Calculated properties

Crystal  Symmetry  System  Theory  Result
Mg3ZnSi2O8  #164  -  MACE-MPA-0+D3(BJ) (machine-learned potential)  shear modulus (VRH average) 47.21 GPa; Young's modulus E in the Hill approximation 125.0 GPa; c11 153.1 GPa; c12 97.73 GPa; c13 65.14 GPa; c33 341.2 GPa
Ti-Ni-Al compound Ti3Ni3Al2  #6  Cu(Ni) defect (site 2 of 3), 16.7% Cu doping  LDA  DOS near EF (about ±0.4 eV) 0.933 states/eV per atom